Calculated properties

CdHgSeTe [Pmm2]
functional: revPBE0
computed band-gap energy: 1.20 eV